Calculations on FeCo₄Ga₅ (space group P4/mmm) with PET-OMat-S (machine-learned potential) yield a formation energy per atom of -0.23 eV/atom.
With DFT (PBEsol), we obtain for a neutral Zr vacancy in Zr4MoIr3 (space group I4/mmm) (32-atom cell) a DOS near EF (about ±0.4 eV) of 0.487 states/eV per atom.
With r2SCAN meta-GGA, we obtain for a (100)-oriented surface of InGaNSb (space group Pmn2₁) (11.5-Å-thick slab) a surface energy per unit area of 0.24 J m-2.
Calculations on MgCo₅Ga₄ (space group P4/mmm) with r2SCAN meta-GGA yield a formation energy per atom of -0.11 eV/atom.
Calculations on a (110)-oriented surface of TiV₅ (space group C2/m) (14.5-Å-thick slab) with r2SCAN meta-GGA yield a surface energy per unit area of 2.57 J m-2.
With HISS, we obtain for a (112̄0)-oriented surface of BaBePH (space group P3m1) (6.0-Å-thick slab) an ionization potential of 4.20 eV.
With PET-OMat-S (machine-learned potential), we obtain for a (101̄1)-oriented surface of RhPd₄ (space group R3̄m) (9.4-Å-thick slab) a surface energy per unit area of 1.59 J m-2.
With DFT (PBEsol), we obtain for Pd incorporated on the vanadium sublattice in inverse trirutile WV₂O₆ (substituted fraction x = 1/8) a substitution energy of 4.56 eV.
With r2SCANh, we obtain for a neutral In vacancy (site 3 of 8) in In8P3As2Sb3 (space group Cm) (48-atom cell) a calculated ε(lowest unoccupied) − ε(highest occupied) of 0.000 eV and a highest spin magnetic moment among all atomic sites of 0.121 μ_B.
Calculations on BaPd₂GaSb (space group P4/nmm) with HSE06 hybrid DFT yield a DOS near EF (about ±0.2 eV) of 0.455 states/eV per atom.
Calculations on Rb₂VSe₅ (space group C2) with r2SCAN meta-GGA (remark: not the ground state) yield a formation energy per atom of -0.92 eV/atom.
Calculations on a (010)-oriented surface of ordered InP₀.₄Sb₀.₆ (space group Immm) (11.5-Å-thick slab) with HISS yield a DOS near EF (about ±0.2 eV) of 0.263 states/eV per atom.